First-principles data

DFT-r2SCAN predicts that Ba2TiSnO6 (P4/mmm) (remark: doubtful: it includes the strain energy of another functional's geometry) has a formation energy of -2.98 eV atom⁻¹.
DFT-PBEsol predicts that TaNb3As2Bi2 (Pmm2) ([001] axis strained uniaxially by +1.5%) has an energy relative to the unstrained structure of 1.714 meV per atom and a σ (uniaxial, tension positive) of 1.855 GPa.
DFT-r2SCAN gives 2H-SiC (from an initial WZ structure) a computed energy band gap of 2.66 eV. Measurements on it find a band gap of 3.2 eV (2H).
DFT-PBEsol predicts that InAlO3 (R-3c) has a lowest optical phonon frequency at Γ (imaginary shown as negative) of -139.0 cm^-1, a relative permittivity εr (electronic contribution, averaged over directions) of 4.537, a long-wavelength refractive index n∞ averaged over polarisation directions of 2.130 and a birefringence (ne − no) of -0.031.